First-principles data

| Formula | Space group | Functional | Volume [Å³ per atom] |
|---|---|---|---|
| CaFeNiSi2 | I-4m2 | r²SCAN | 15.0 |